We ran r2SCAN+rVV10 on planar-constrained hexagonal h-AlN with 12.5% of the cations replaced by Be and 12.5% by Ti (cell and ions relaxed to zero stress, single Al₃₆Be₆Ti₆N₄₈ SQS cell) (remark: not checked against measurements) and found that its a is 3.270 Å and its cell length c is 4.188 Å.
We ran rev-vdW-DF2//r2SCAN+rVV10 on the reaction P(SiH3)3(g) + Cl* → P(SiH3)2* + SiH3Cl(g) (exchange with a surface group; the two bonds swap partners) at a surface Ge atom on Cl-covered Ge(001)-2×1 (2.56 nm² cell) (remark: not checked against measurements) and found that its adsorption energy before reaction (negative if bound) is -0.35 eV, its energy of the separated products relative to the separated reactants is -0.52 eV and its pre-desorption reaction energy, from separated reactants to adsorbed products is -0.31 eV.
When the transition state of fluorine in-diffusion at the (111) surface of palladium (the most weakly bound atom of an adsorbed layer of 5.0 F atoms/nm² (3 per cell), with the others left on the surface, between its most stable site on the surface and that 2.15 to 4.3 Å deep) is calculated with rev-vdW-DF2 (remark: the saddle leads to a state with a displaced host atom), the F vibrational frequency (lower of two transverse modes, frozen lattice) is 124 cm^-1 and the higher frequency of the two F modes orthogonal to the reaction coordinate in a rigid host is 147 cm^-1.
We ran DFT-r2SCAN on Ni interstitial at a threading edge dislocation in GaN (space group P6₃mc, hexagonal) (Burgers vector 1/3⟨11-20⟩, line along [0001], glide plane (1-100), core structure: 5/7 ring, one defect per 10.4 Å of line) (remark: an electronic state is unsure) and found that its distance between Ni and its closest neighboring atom at the core, charge 0 is 1.82 Å, its Löwdin atomic charge of Ni at the dislocation core (defect charge state 0) is 0.90 e, its core-centre distance of the minimum-energy site, charge 0 is 0.5 Å and its excess Voronoi volume, in the undecorated dislocation core, of the lowest-energy site for defect charge 0 is 4.8 %.
We ran PBEsol (partly with r2SCAN force constants) + T-matrix and Boltzmann transport on Sn_C in 3C-SiC (q = +3, S = 3/2, without phonon–carrier scattering, n_def = 1×10²⁰ cm⁻³) (remark: the same calculation in r2SCAN missed its lab check on dopants that give free carriers; leaves out scattering by the defect's spin or reorientation; from a small supercell, whose images affect the defect strongly) and found that its mean inverse phonon lifetime at 2 THz from the defect mass difference alone is 1.5 ns⁻¹, its mean inverse phonon lifetime at 3 THz from the defect mass difference alone is 13 ns⁻¹, its mean inverse phonon lifetime at 4 THz from the defect mass difference alone is 120 ns⁻¹, its mean inverse phonon lifetime at 6 THz from the defect mass difference alone is 220 ns⁻¹, its mean inverse phonon lifetime at 8 THz from the defect mass difference alone is 75 ns⁻¹ and its mean inverse phonon lifetime at 12 THz from the defect mass difference alone is 86 ns⁻¹.
We ran DFT-r2SCAN on an extra F atom in amorphous Ti47N33O20 (in one cell, at the highest saddle of the easiest endless path, with nearby atoms Ti 1.93, Ti 1.98, Ti 2.41 Å away) (remark: a learned potential made the glass) and found that its Bader charge on F is -0.80 e, its approximate partial atomic volume of fluorine is 16.8 Å³, its change in the cell's magnetic moment on adding F is 0.50 Bohr magnetons and its maximum host-atom displacement (N atom) is 1.36 Å.
We ran rev-vdW-DF2 on an ordered monolayer of the phosphonic acid C11H26NO3P (R-PO(OH)2 → RPO3H* + ½ H2, R = 11-aminoundecyl) on bare Al(111) (remark: this kind of calculation missed its lab check) and found that its molecular areal density of lowest energy per molecule (candidates 3.63, 4.15 and 4.84) is 3.63 molecules/nm².
We ran rev-vdW-DF2 on atomic Si adsorbed on Ni-terminated δ-Ni2Si(100) (axes b < a < c) precovered with 15.3 Si per nm² (supercell area of 1.05 nm²) (remark: this method missed its lab check on clean surfaces; the surface itself rearranges) and found that its ΔE_ads relative to the clean surface (positive = weaker adsorption) is 0.82 eV.
When Co at the coincidence interface of Rh(111) with bcc Ta(110) (most open Rh site, substitutional, solute density 1 per 0.75 nm², matching ratio 6:5 surface cells, θ = 19.5°, Ta strain of -0.4% and -2.4%) is calculated with DFT-r2SCAN (remark: not checked against measurements; an idealized interface, with no sites tried inside the Ta), the segregation energy ΔE_seg from a bulk Rh substitutional site (negative if bound) is 0.29 eV.
When hydrogen interstitial defect in amorphous In-Ga-Sn oxide of metal composition In:Ga:Sn = 4:1:1 (site-averaged value) is calculated with DFT-r2SCAN (remark: a learned potential made the glass; not checked against measurements; the RPA puts such levels lower in energy), the position of the (+1/-1) defect level below the bottom of the conduction band (hydride centres only in the -1 state) is -1.51 eV.
When Os_Al in w-AlN (charge +3, spin 1, about C3v symmetry, nucleus: N with 1 Os at 1.90 Å and 3 Al at 2.01 Å, 1.9 Å from the atom with the most spin) is calculated with r2SCAN on HSE06 geometries, the ¹⁴N nuclear quadrupole coupling constant is 2.04 MHz and the Voronoi atomic spin population ρ is 0.184 electrons.
When an extra S atom in amorphous Ti42Si8N50 (mean over cells, without zero-point energy) is calculated with PBEsol on rescaled r2SCAN geometries (remark: not checked against measurements; a cell of the glass isn't fully settled; the settled glass's own saddles weren't calculated, which makes the barrier unsure; for H in metallic glasses such barriers are mostly above the measured ones; a learned potential made the glass), the permeability activation energy E_Φ per atom referenced to ³S₂(g) is 0.70 eV.
When an O atom (bonded to 1 Al at 1.75 Å and 1 Zr at 1.94 Å with an angle of 177°; 1.5 Å from the defect's centre; 0.4 Å into the amorphous Al2O3 from the interface) at an O vacancy (charge +2; 0.5 Å into the amorphous Al2O3 from the interface) in a stack of a-ZrO₂-coated a-Al₂O₃ is calculated with r2SCAN ΔSCF on HSE06 geometries (remark: atoms' shifts narrowly missed their lab check; one small model of the interface; includes a wider rearrangement of the stack; includes this model's interface dipole; not converged with the cell's size), the core-level shift (CLS) of O 1s from its mean binding energy inside the pristine (defect-free) amorphous ZrO₂ is 0.55 eV.
We ran rev-vdW-DF2 on the band of the antisymmetric Ge-H stretch of GeH3 bonded to Si (one mode per cell) at the reacting site after the step Ge2H6(g) → GeH3* + GeH3* (at two bonded surface atoms (bare Si and bare Ge)) on Si(110) surface with all other sites capped by H (1.3 nm² surface cell) (remark: the product may have lower forms) and found that its band position (harmonic approximation) is 2049 cm^-1.
We ran r2SCAN-D4/SMD//B3LYP-D4 on the SiH₃-SiH₃ + HF reaction in water (Si–Si cleavage, cluster model of Si) (with 6 extra explicit water molecules and 1 M etchant, via an associative route) (remark: this method missed its lab check; the change with temperature is unreliable) and found that its common logarithm of the transition-state theory (TST) rate per bond per second in 1 molar etchant at 80 °C is -2.5.
We ran HSE06-D3(BJ)//r2SCAN+rVV10 on the etch step *Zr + *OH + HI(g) → *Zr-I + H2O(g) (HI turning OH into H2O) on hydroxylated monoclinic ZrO2(-111), with 2.3 terminal OH, 2.3 bridging OH and 2.3 H2O per nm² (1.33 nm² cell) (remark: not checked against measurements) and found that its ΔE_rxn with reactants and products at infinite separation is -0.81 eV, its energy change on forming the adsorbed products from the separated reactants is -1.91 eV and its energy required to desorb the volatile reaction product is 1.10 eV.
We ran harmonic transition-state theory on rev-vdW-DF2 on Ir(hexafluoroacetylacetonate)* + O* → Ir* + CF₃C(O)₂CHC(CF₃)O* on Ir(100) (hfac: hexafluoroacetylacetonate) (remark: this method missed its lab check on barriers; only an estimate, as no saddle converged) and found that its log10 of the forward rate coefficient in s⁻¹ per surface site at 200 °C, for unit coverages of the reactants is -1.7, its log10 of the forward rate coefficient in s⁻¹ per surface site at 300 °C, for unit coverages of the reactants is 1.0, its log10 of the forward rate coefficient in s⁻¹ per surface site at 400 °C, for unit coverages of the reactants is 2.8 and its log10 of the backward rate constant in site⁻¹ s⁻¹ at 300 °C and unit coverages is 5.4.
When a Ga atom (with a share of the trapped electrons; neighbours O at 1.85, 1.90 and 1.95 Å; nearest metal Ga at 2.44 Å; 1.77 Å from the defect) at an O vacancy (charge 0; the missing O was bonded to 2 In and 2 Ga; nearest metals Ga at 1.7 Å, Ga at 1.8 Å, In at 2.0 Å, In at 2.4 Å and In at 3.5 Å) in a-InGaZnO (In:Ga:Zn = 3:2:1) is calculated with DFT-r2SCAN (remark: such values missed their lab check; a learned potential made the glass; includes a lasting rearrangement of the glass; the sign means little, as η is near 1), the nuclear quadrupole coupling constant C_Q of ⁷¹Ga is 18.3 MHz and the η_Q is 0.99.
When solid C4H14B2Cl6N2Si2 (SMILES C[Si](C)(Cl)[NH+]1[B-](Cl)(Cl)[NH+]([Si](C)(C)Cl)[B-]1(Cl)Cl) (molecular crystal, space group Pbca, 4 formula units per primitive cell) is calculated with rev-vdW-DF2 (remark: this method missed its lab check on differences between like compounds), the ΔZPE of sublimation is -1.6 kJ/mol.
We ran r2SCAN with a full core hole on an O atom (neighbours Zn at 1.95 Å (which has 4 O), Zn at 2.14 Å (5 O), In at 2.24 Å (5 O), In at 2.27 Å (6 O)) in amorphous In-Zn oxide (In:Zn = 1:3) (defect-free, quenched sample 6, 1 eV broadening, energy scale calibrated to ZnO's measured peak) (remark: such values missed their lab check; a learned potential made the glass) and found that its E_onset (O K-edge, σ = 0.25 Mb) is 531.56 eV, its center of gravity of the O K-edge absorption from 528 to 548 eV is 537.93 eV, its photon energy of the 1st of 4 absorption maxima at the oxygen K edge is 533.6 eV, its absorption peak position E_peak at the O K edge (peak 2 of 4) is 535.0 eV, its energy of the 3rd of 4 absorption maxima at the oxygen K edge is 537.0 eV and its E_peak (O K-edge XAS, peak 4 of 4) is 541.3 eV.
We ran r2SCAN+rVV10 on the band of the O-H stretch of OH bonded to Al and Hf (one mode per cell) at the reacting site after the step O-H* + AlMe3 → O-AlMe2* + CH4 on hydroxylated m-HfO₂(1̄11) with 2.3 terminal and 2.3 bridging OH groups per nm² (1.3 nm² surface cell) (remark: not checked against measurements; the product may have lower forms) and found that its out-of-plane IR intensity per cell is 1.6 km/mol.
When a 3-atom Sn cluster on bare ZrN(100) (unreacted with the surface) is calculated with r2SCAN+rVV10 (remark: this method missed its lab check), the relative energy of the upright or heaped isomer with respect to the flat-lying isomer is 0.56 eV.
When (CH₃)₂NNH₂(a) → N(CH₃)₂(a) + NH₂(a) on Ru(0001) precovered with 2.9 × 10¹⁴ PF₃/cm² (supercell area of 1.02 nm²) is calculated with r2SCAN+rVV10//rev-vdW-DF2 (remark: the same calculation in rev-vdW-DF2 missed its lab check on clean surfaces' barriers; any barrier to entering the layer is left out), the apparent activation barrier, referenced to the gas-phase reactant is -1.78 eV.
We ran harmonic transition-state theory on optB88-vdW//rev-vdW-DF2 on the decomposition step of surface-bound cyclic C(CH₂CH₃)(SiI)CHCHCHCH to cyclic C(CH₂CH₃)(Si)CHCHCHCH plus adsorbed I on Co/Si-terminated CoSi₂(110) (remark: the same calculation in rev-vdW-DF2 missed its lab check on barriers) and found that its 200 °C forward rate constant, log10(k/s⁻¹) is 7.6, its 300 °C forward rate constant, log10(k/s⁻¹) is 8.6, its 400 °C forward rate constant, log10(k/s⁻¹) is 9.3 and its log10 of the backward rate constant in site⁻¹ s⁻¹ at 300 °C and unit coverages is 6.6.